Calculated properties

bond-breaking step CH3CH2I* → CH3CHI* + hydrogen adatom on molybdenum (110) with a preadsorbed C6H6 density of 1.7 nm⁻², 1.75 nm² cell
functional: RPBE//rev-vdW-DF2
remark: only an estimate, as no saddle converged; a reactant or product has no intact minimum; further bonds break past the saddle
activation energy from the adsorbed reactant: 0.67 eV

reaction AlH3(N(CH3)3)* → AlH2(N(CH3)3)* + H* on Al-terminated RuAl(100) precovered with 2.5 Me-amd per nm², 1.61 nm² cell, Me-amd: N,N'-dimethylacetamidinate
functional: rev-vdW-DF2
remark: this method missed its lab check on clean surfaces' barriers
activation energy from the adsorbed reactant: 0.81 eV

breakdown of CCHCC(O)CH2CH2CC already adsorbed on iridium (100) into CH2C(O)CCHC* and CH2CC*
functional: rev-vdW-DF2
remark: this method missed its lab check
activation energy from the adsorbed reactant: 1.41 eV

reaction SiI2OCH3* → SiIOCH3* + I* on Si-terminated ZrSi2(021) (axes c < a < b)
functional: r²SCAN+rVV10//rev-vdW-DF2
remark: the same calculation in rev-vdW-DF2 missed its lab check
activation energy from the adsorbed reactant: 0.21 eV

reaction HfCpCl* → HfCl* + (Cp)* on Si-terminated HfSi(210) (axes b < c < a)
functional: RPBE//rev-vdW-DF2
remark: a much lower path may exist
activation energy from the adsorbed reactant: 1.92 eV

dissociation of adsorbed CH3OH into adsorbed CH3 and adsorbed OH on Ru(10-15) bearing 1.2 1,3-cyclohexadiene molecules per nm², 1.69 nm² cell, chd: 1,3-cyclohexadiene
functional: RPBE//rev-vdW-DF2
activation energy from the adsorbed reactant: 1.50 eV
activation barrier for the back reaction starting from separately adsorbed products: 2.61 eV
transition-state level on the energy profile, with the gas-phase reactant as zero: 1.36 eV

surface reaction Si3H8_ad → SiH3SiH2SiH2_ad + H_ad on Si-terminated Mo3Si(110) in the presence of 8.9 coadsorbed Cl per nm², 1.35 nm² cell
functional: rev-vdW-DF2
remark: this method missed its lab check on clean surfaces' barriers; the barrier may be too high, as the path starts above the reactants' lowest state; the saddle has no imaginary mode on a rigid slab; the layer rearranges into a higher form than its reference, and a lower one may exist; the barrier may be too low, as DFT didn't follow the whole path
activation energy from the adsorbed reactant: 1.54 eV
transition-state level on the energy profile, with the gas-phase reactant as zero: 1.16 eV

the reaction Al(CH2CHCH2)(N(CH3)2)* → Al(N(CH3)2)* + CH2CHCH2* on Al-terminated NiAl(100)
functional: optB88-vdW//rev-vdW-DF2
remark: the same calculation in rev-vdW-DF2 missed its lab check
activation energy from the adsorbed reactant: 0.78 eV

decomposition of Al(CH3O)(CH3)2* to Al(CH3)2* + CH3O* on D0₂₃-structured (I4/mmm) ZrAl3(110) with Al termination
functional: r²SCAN+rVV10//rev-vdW-DF2
remark: the same calculation in rev-vdW-DF2 missed its lab check
activation energy from the adsorbed reactant: 0.66 eV
transition-state level on the energy profile, with the gas-phase reactant as zero: -1.50 eV

decomposition of surface-bound SiBrN(CH3)2 to surface-bound N(CH3)2 and SiBr on silicon-terminated Mo5Si3(110)
functional: r²SCAN+rVV10//rev-vdW-DF2
remark: the same calculation in rev-vdW-DF2 missed its lab check
activation energy from the adsorbed reactant: 0.99 eV

SiClI3* → SiI3* + Cl* on Co/Si-terminated CoSi2(110)
functional: rev-vdW-DF2
remark: this method missed its lab check; a lower path, on which other bonds change too, may exist
activation energy from the adsorbed reactant: 0.49 eV
transition-state level on the energy profile, with the gas-phase reactant as zero: -0.66 eV

reaction Rh(CH2CHCH2)* → Rh* + CH2CHCH2* on Al/Rh-terminated RhAl(110) precovered with 3.0 I per nm², 1.01 nm² cell
functional: RPBE//rev-vdW-DF2
remark: DFT didn't follow the whole path
activation energy from the adsorbed reactant: 1.36 eV
activation barrier for the back reaction starting from separately adsorbed products: 1.09 eV
coverage-induced shift of the transition-state energy from its clean-surface value, both relative to the gas phase: -0.07 eV

the reaction cyclo[CH(CH3)CH2CH2CH2CH2]* → cyclo[C(CH3)CH2CH2CH2CH2]* + H* on Rh(100)
functional: rev-vdW-DF2
remark: this method missed its lab check
activation energy from the adsorbed reactant: 0.62 eV
transition-state level on the energy profile, with the gas-phase reactant as zero: -0.16 eV

the reaction SiHCl3* → SiHCl2* + Cl* on Si-terminated C54-TiSi2(111) precovered with 8.8 CH3 per nm², 1.36 nm² cell
functional: rev-vdW-DF2
remark: this method missed its lab check on clean surfaces' barriers; the surface itself rearranges; the layer rearranges into a higher form than its reference, and a lower one may exist; may include a further rebuilding of the surface; a lower path may have been missed
activation energy from the adsorbed reactant: 2.15 eV
transition-state level on the energy profile, with the gas-phase reactant as zero: 1.78 eV

Si3H8* → SiH3SiHSiH3* + H* on Ni/Si-terminated NiSi(111) with 1.9 EtCp/nm² preadsorbed, 1.54 nm² cell
functional: r²SCAN+rVV10//rev-vdW-DF2
remark: the same calculation in rev-vdW-DF2 missed its lab check on clean surfaces' barriers
activation energy from the adsorbed reactant: 0.06 eV
activation barrier for the back reaction starting from separately adsorbed products: 1.39 eV
transition-state level on the energy profile, with the gas-phase reactant as zero: -0.73 eV

AlH2Cl* → AlH2* + Cl* step on a η2-CuAl(001) slab with Al/Cu termination, Miller indices referred to axes b < c < a
functional: rev-vdW-DF2
remark: this method missed its lab check
activation energy from the adsorbed reactant: 0.25 eV
transition-state level on the energy profile, with the gas-phase reactant as zero: -1.85 eV

the reaction SiH3N(CH3)2* → SiH2N(CH3)2* + H* on Si-terminated NbSi2(10-12) precovered with 7.8 CH3 per nm², 1.53 nm² cell
functional: RPBE//rev-vdW-DF2
remark: the surface itself rearranges; may include a further rebuilding of the surface; getting through the layer probably has a higher barrier
activation energy from the adsorbed reactant: 1.34 eV
transition-state level on the energy profile, with the gas-phase reactant as zero: 1.43 eV

CH3CH* → CH3C* + H* step on the (101) face of Al/Cu-terminated θ-CuAl2
functional: optB88-vdW//rev-vdW-DF2
remark: the same calculation in rev-vdW-DF2 missed its lab check
activation energy from the adsorbed reactant: 1.19 eV

reaction Ti(CH3)Cl3* → TiCl3* + CH3* on Al-terminated γ-TiAl(110) precovered with 6.6 C2H5 per nm², 1.37 nm² cell
functional: optB88-vdW//rev-vdW-DF2
remark: the same calculation in rev-vdW-DF2 missed its lab check on clean surfaces' barriers; the surface itself rearranges; an adsorbed state may be short-lived; the barrier may be far too high, as the path may not begin at the reactant's lowest pose; the layer rearranges into a higher form than its reference, and a lower one may exist; may include a further rebuilding of the surface
activation energy from the adsorbed reactant: 3.23 eV

the reaction HCl* → Cl* + H* on Si-terminated TaSi2(10-12) precovered with 5.2 Cl per nm², 1.53 nm² cell
functional: optB88-vdW//rev-vdW-DF2
remark: the same calculation in rev-vdW-DF2 missed its lab check on clean surfaces' barriers
activation energy from the adsorbed reactant: 0.34 eV
activation barrier for the back reaction starting from separately adsorbed products: 1.58 eV
coverage-induced shift of the transition-state energy from its clean-surface value, both relative to the gas phase: 0.11 eV

the reaction Al(CH3)2Cl* → Al(CH3)2* + Cl* on Al/Ir-terminated IrAl(110) precovered with 7.8 CH3 per nm², 1.02 nm² cell
functional: rev-vdW-DF2
remark: this method missed its lab check on clean surfaces' barriers; the surface itself rearranges; the layer rearranges into a higher form than its reference, and a lower one may exist
activation energy from the adsorbed reactant: 2.43 eV
transition-state level on the energy profile, with the gas-phase reactant as zero: 1.84 eV

ScCl3* → ScCl2* + Cl* on the Sc/Si-terminated ScSi(010) surface (lattice constants c < a < b)
functional: optB88-vdW//rev-vdW-DF2
remark: the same calculation in rev-vdW-DF2 missed its lab check
activation energy from the adsorbed reactant: 0.76 eV
transition-state level on the energy profile, with the gas-phase reactant as zero: -3.37 eV

scission of W(CH3)6* into W(CH3)5* and CH3* on Si-terminated WSi2 (112) in its tetragonal form, precovered with 4.8 I atoms per nm², 1.24 nm² cell
functional: r²SCAN+rVV10//rev-vdW-DF2
remark: the same calculation in rev-vdW-DF2 missed its lab check on clean surfaces' barriers; the barrier may be too high, as the path starts above the reactants' lowest state; the surface itself rearranges; the layer rearranges into a higher form than its reference, and a lower one may exist; the path may rise further; only an estimate, as no saddle converged
activation energy from the adsorbed reactant: 0.76 eV
transition-state level on the energy profile, with the gas-phase reactant as zero: 0.32 eV

formation of 2 carbon adatoms from surface-bound C2 on the Al-terminated (10-11) facet of Ni2Al3
functional: RPBE//rev-vdW-DF2
remark: the saddle has no imaginary mode on a rigid slab; a much lower path may exist
activation energy from the adsorbed reactant: 2.17 eV

decomposition of surface-bound HCOO to surface-bound CO2 and hydrogen adatom on Pt(111)
functional: rev-vdW-DF2
remark: this method missed its lab check
activation energy from the adsorbed reactant: 1.06 eV

reaction Hf(N(CH3)2)2CpN* → Hf(N(CH3)2)2(Cp)* + N* on Hf/N-terminated HfN(100)
functional: RPBE//rev-vdW-DF2
remark: only an estimate, as no saddle converged
activation energy from the adsorbed reactant: 2.39 eV

SiH2* → SiH* + H* on the Si-terminated tetragonal MoSi2(112) surface
functional: optB88-vdW//rev-vdW-DF2
remark: the same calculation in rev-vdW-DF2 missed its lab check
activation energy from the adsorbed reactant: 0.63 eV

SiH3N(CH3)2* → N(CH3)2* + SiH3* on acac-precovered (2.6 nm⁻²) Co/Si-terminated CoSi(100), 1.56 nm² cell, acac: acetylacetonate
functional: optB88-vdW//rev-vdW-DF2
remark: the same calculation in rev-vdW-DF2 missed its lab check on clean surfaces' barriers; it may split as it lands; only an estimate, as no saddle converged
activation energy from the adsorbed reactant: 1.49 eV

reaction HCl* → Cl* + H* on Al-terminated Al3Ta(110) precovered with 9.3 C per nm², 1.4 nm² cell
functional: r²SCAN+rVV10//rev-vdW-DF2
remark: the same calculation in rev-vdW-DF2 missed its lab check on clean surfaces' barriers; the surface itself rearranges; an adsorbed state may be short-lived; the layer has a lower arrangement that the search missed; the barrier may be far too high, as the path may not begin at the reactant's lowest pose; the layer rearranges into a higher form than its reference, and a lower one may exist; the search may have missed a lower arrangement of the layer; may include a further rebuilding of the surface
activation energy from the adsorbed reactant: 0.33 eV

reaction Ti(Cp)* → Ti(cyclo[CCHCHCHCH])* + H* on Si/Ti-terminated Ti5Si3(0001)
functional: RPBE//rev-vdW-DF2
activation energy from the adsorbed reactant: 1.09 eV